We ran HSE06 hybrid DFT on ZrFe$_{4}$Ge$_{2}$ (Pnnm) and found that its calculated band gap is 0.00 eV.